{"compound": "gas-phase reaction SiMe3(NH2) → SiMe2(NH2) + Me", "method": "CCSD(T)//PBE0-D3(BJ)", "bond dissociation enthalpy at 298 K [kJ mol⁻¹]": 380.1}
{"compound": "bare Cu(100)", "system": "full inhibitor layer of (dimethylamino)trimethylsilane (bound by SiMe3(NMe2) → SiC5H14N* + ½ H2), 1.01 nm² cell, 2.0 molecules per nm²", "method": "r2SCAN+rVV10", "remark": "the full layer is unfavourable at 200 °C and 100 Pa", "widest opening diameter with the most weakly bound molecule removed [Å]": 6.1, "van der Waals footprint of the molecules as a fraction of the surface area": 0.82, "largest gap diameter [Å]": 2.3, "mean height of the topmost atoms of the molecules above the surface [Å]": 5.5}
{"compound": "Al(C2H5)2 + CoCl2 → Al(C2H5)2Cl + CoCl reaction with all species adsorbed on Al/Co-terminated CoAl(110)", "method": "r2SCAN+rVV10//rev-vdW-DF2", "remark": "the same calculation in rev-vdW-DF2 missed its lab check; the energy of spin polarization is rev-vdW-DF2's; the saddle has no imaginary mode on a rigid slab; close to its periodic image, so may depend on the cell's size; may be too high, as its change with spin is borrowed; the saddle is only one stage's, and another may be higher; the barrier may be too low, as DFT didn't follow the whole path; DFT didn't follow the whole path; the slab's lower magnetic state isn't used", "energy barrier measured from the isolated adsorbed reactants [eV]": 0.86}
{"compound": "fluorine substituting for oxygen in amorphous InGaZnO4 with a low density of 4.75 g/cm³", "system": "on O site, pre-defect bond distances to Ga/In/In = 1.82/2.07/2.17 Å", "method": "DD-PBE0", "remark": "a learned potential made the glass; not checked against measurements; one site in one model", "ΔE_rxn of O vacancy filling (½F2 reference, charge 0 → +1, E_F = E_C, negative when favored) [eV]": -3.35, "ΔE_rxn of O vacancy filling (½F2 reference, charge +2 → +1, E_F = E_C, negative when favored) [eV]": -6.67}
{"compound": "HF2⁻-induced splitting of the Si–N bond of the water-solvated silicon nitride cluster Si(NH2)2F-NHSiH3", "system": "1 M etchant, 3 more waters treated explicitly, associative channel", "method": "ωB97M-V/SMD//B3LYP-D4", "remark": "this method missed its lab check; probably overstates the barrier, as another protonated group would leave first; another path, with a much lower barrier, may be taken instead; ωB97M-V's Si-N barriers are far below those from measured etch rates", "gas-phase electronic term ΔE‡_gas of the Gibbs energy of activation at 25 °C [kJ mol⁻¹]": 21.1, "continuum solvation contribution to the Gibbs energy of activation at 25 °C [kJ mol⁻¹]": 25.6, "ZPE correction to the activation free energy at 25 °C [kJ mol⁻¹]": -3.4, "thermal enthalpy contribution to ΔG‡ at 25 °C [kJ mol⁻¹]": -4.0, "−TΔ‡S (25 °C) [kJ mol⁻¹]": 13.3}
{"compound": "NH3 adsorbed on the Ru(0001) surface with 1.9 preadsorbed Cp ligands per nm²", "system": "1.59 nm² of surface per periodic cell", "method": "r2SCAN+rVV10//rev-vdW-DF2", "remark": "the same calculation in rev-vdW-DF2 missed its lab check on clean surfaces; the clean surface's cell may differ in width", "adsorption energy difference from the bare surface (positive if weaker) [eV]": 0.37}
{"compound": "rutile titanium(IV) oxide", "system": "interstitial H atom (H_i), charge state +1", "method": "DFT-r2SCAN", "Bader charge on a single O atom at 1.0 Å from the defect centre [e]": -1.32, "Bader charge on a single O atom at 2.0 Å from the defect centre [e]": -1.20, "average net Bader charge of 2 oxygen atoms at a distance of 2.2 Å from the defect centre [e]": -1.18, "average net Bader charge of 2 oxygen atoms at a distance of 2.4 Å from the defect centre [e]": -1.17, "Bader charge on a single Ti atom at 2.4 Å from the defect centre [e]": 2.32, "average net Bader charge of 2 titanium atoms at a distance of 2.5 Å from the defect centre [e]": 2.33}
{"compound": "HNEtMe adsorbed on hydroxylated α-Al2O3(0001), with 15.3 bridging OH per nm²", "system": "adsorbed without dissociation, 0.73/nm²", "method": "r2SCAN+rVV10", "closest H···N hydrogen-bonding contact, surface O-H as donor [Å]": 1.99}
{"compound": "hydroxylated m-HfO2(-111) with terminal and bridging OH coverages of 2.3 and 2.3 nm⁻²", "system": "C atom (in C12H14Hf; bonded to 3 C and Hf; C-C 1.41 to 1.49 Å, C-Hf 2.61 Å) of the adsorbed product of the step O-H* + O-Hf(MeCp)2(OMe)* → (O)2Hf(MeCp)2* + MeOH (earlier: Hf(MeCp)2Me(OMe) binds at O-H and loses Me as CH4), areal coverage of 0.76 per square nanometer", "method": "r2SCAN+rVV10", "remark": "the product may have lower forms", "z − z(top heavy atom of the adsorbate-free surface) [Å]": 1.7}
{"compound": "Cl-adsorbed Mo(100) (θ = 5.1 Cl/nm², initially adsorbate-free surface)", "system": "removal of one surface atom as Mo(g), simulation cell with a 0.79 nm² cross-section parallel to the surface", "method": "RPBE//r2SCAN+rVV10", "remark": "not checked against measurements; a rebuilt layer, which a real surface needn't reach; an upper bound; r2SCAN+rVV10's magnetism here may be an artefact", "E_rem, lowest value among the sites found, any ligands sourced from the surface [eV]": 6.49}
{"compound": "gas-phase reaction Si(OCH3)3(CH2CH2CH3) + SiH(OSiH3)3 → Si(OCH3)2(CH2CH2CH3)(Si(OSiH3)3) + CH3OH", "system": "second reactant: a molecular model of a hydride; surface modeled: silica", "method": "transition-state theory with Eckart tunneling on ωB97M-V//ωB97X-D3(BJ)", "remark": "not checked against measurements", "log₁₀ of the rate coefficient in cm³ molecule⁻¹ s⁻¹ at 100 °C in the high-pressure limit": -51.7, "log₁₀ of the rate coefficient in cm³ molecule⁻¹ s⁻¹ at 200 °C in the high-pressure limit": -44.3, "log₁₀ of the rate coefficient in cm³ molecule⁻¹ s⁻¹ at 300 °C in the high-pressure limit": -39.5, "log₁₀ of the rate coefficient in cm³ molecule⁻¹ s⁻¹ at 400 °C in the high-pressure limit": -36.0}
{"compound": "Si vacancy on Si-terminated fluorite NiSi2(111)", "system": "lowest-energy termination, no surface reconstruction", "method": "RPBE + transition-state theory with r2SCAN vibrations", "remark": "the same calculation in r2SCAN missed its lab check on pure metals' adatoms; this ideal face wouldn't be stable in equilibrium", "log10 of the defect diffusivity in cm²/s at 300 °C": -11.0}